First-principles data

With r2SCAN, we obtain for Mn2CoB2(010) [Cmmm] a γ_surf of 2.78 J/m2.
With r2SCAN+rVV10, we obtain for Cu2GeTe2Se(141) [Imm2] a γ_surf of 0.52 J/m2.
With r2SCAN, we obtain for LaCuSe2(111) [P2_1/c] a γ_surf of 0.49 J/m2.
With r2SCAN+rVV10, we obtain for Th2Mg3Cd(11-20) [P6_3/mmc] a γ_surf of 1.21 J/m2.
With r2SCAN, we obtain for the (110) surface of YGaN2 [Pna21] a γ_surf of 1.44 J/m2.
With r2SCAN+rVV10, we obtain for the (10-11) surface of Ga2S3 [R-3m] (remark: perhaps lowered by a distortion) a γ_surf of 0.36 J/m2.
With r2SCAN, we obtain for Li2Mg2Ag5(021) [P-1] a γ_surf of 0.83 J/m2.
Calculations on the (001) face of powellite (CaMoO4) with r2SCAN yield a γ_surf of 0.56 J/m2.
Calculations on MgSc2O4(100) [Fd-3m] with r2SCAN+U+rVV10 (remark: may be polar) yield a γ_surf of 2.15 J/m2.
With r2SCAN, we obtain for Sr2Hf3S8(31-1) [C2/m] a γ_surf of 0.46 J/m2.
With r2SCAN, we obtain for V5Ge(001) [Cmmm] a γ_surf of 2.56 J/m2.
With r2SCAN+rVV10, we obtain for the (112) surface of Ba5In4Bi5 [P4nc] a γ_surf of 0.62 J/m2.
Calculations on Ti3Ge2(100) [P4/mbm] with PBEsol yield a γ_surf of 2.12 J/m2.
With r2SCAN, we obtain for Ti5Al2Sn(100) [I4/mmm] a γ_surf of 1.71 J/m2.
With r2SCAN, we obtain for the (11-23) surface of Ho2RuIr3 [P63/mmc] a γ_surf of 2.23 J/m2.
Calculations on the (010) surface of AgPTe [Pnma] with r2SCAN (remark: perhaps lowered by a distortion) yield a γ_surf of 0.15 J/m2.
With r2SCAN, we obtain for the (113) surface of CeIrZn2 [Cmcm] a γ_surf of 1.37 J/m2.
With r2SCAN+rVV10, we obtain for the (110) surface of Cs2KSbBr6 [Fm-3m] (remark: perhaps lowered by a distortion) a γ_surf of 0.19 J/m2.
With r2SCAN, we obtain for the (10-1) surface of La4AgO7 [P-1] a γ_surf of 0.80 J/m2.
Calculations on BaPdHf7O16(001) [P1] with r2SCAN yield a γ_surf of 1.13 J/m2.
With r2SCAN, we obtain for the (101) surface of Hf2Cr2C3 [C2/m] a γ_surf of 2.12 J/m2.
Calculations on Ag2CuAsSe4(114) [I-4] with r2SCAN yield a γ_surf of 0.32 J/m2.
Calculations on the (031) surface of SrNb6O16 [Amm2] with r2SCAN yield a γ_surf of 0.95 J/m2.
With r2SCAN, we obtain for Sr8Pd23PtO32(110) [I-4m2] a γ_surf of 1.68 J/m2.